compound & case & functional & remark & result \\
\hline
an O vacancy near the interface of HfO2/SiO2 on Si(110) & 0.2 Å into the amorphous SiO2 from interface 1, the upper (110) face of Si against SiO2, at a site bonded to 2 Si & TASK & one site in one model; one charge is only metastable; not converged with the cell's size; the same calculation in HSE06 missed its lab check & E(+2/+1) − EV, with EV of Si -0.02 eV; E(+2/0) − EV, with EV of Si -1.36 eV; E(0/-2) − EV, with EV of Si 2.28 eV; E(-1/-2) − EV, with EV of Si 1.26 eV \\
an N vacancy with added F near the interface of Si3N4 on Si(001) & 0.3 Å into the amorphous Si3N4 from interface 1 & TASK & one site in one model; the defect moves or rebonds away from this site; includes a wider rearrangement of the stack; the same calculation in HSE06 missed its lab check & E(+2/+1) − EV, with EV of Si 0.02 eV \\
missing Si atom close to the Si4O5N2/Si(001) heterointerface & d = 7.7 Å into Si from interface 1, 4 bonded Si neighbours & TASK & one site in one model; one charge is only metastable; a nearby site is lower; a lower state of another sort isn't counted; a broken-symmetry spin state; the same calculation in HSE06 missed its lab check & E(+1/0) − EV, with EV of Si -0.18 eV \\
regular Si-Si bond with 2 added Cl atoms near the nitrided SiO2/Si(001) interface & 1.2 Å from interface 1 on the Si side & r2SCAN & one site in one model; a metastable level in HSE06; the passivant doesn't stay bonded at the defect; the same calculation in HSE06 missed its lab check & E(-1/-2) − EV, with EV of Si 0.42 eV \\
2H-decorated Si vacancy near the HfO2/Si(001) interface & 3.1 Å into the silicon from its upper (001) interface with HfO2 (interface 1) & TASK & one site in one model; one charge is only metastable; the passivant doesn't stay bonded at the defect; includes a wider rearrangement of the stack; its rebonding leaves an atom further out short of a bond; its depth differs with its charge; the same calculation in HSE06 missed its lab check & E(+4/0) − EV, with EV of Si -0.06 eV \\
oxygen vacancy near the Si2N2O/Si(001) interface & site in the amorphous Si2N2O film, 1.8 Å off interface 2, CN = 2 (Si) & HSE06 & one site in one model; one charge is only metastable; the defect moves or rebonds away from this site; its rebonding leaves an atom further out short of a bond; this method missed its lab check & E(+2/+1) − EV, with EV of Si -0.76 eV; energy from the +2/+1 defect level up to the conduction band minimum of silicon 1.88 eV; +2/+1 CTL referenced to the VBM of amorphous Si2N2O 0.96 eV; (+2/+1) charge transition level below the CBM of amorphous Si2N2O 4.05 eV \\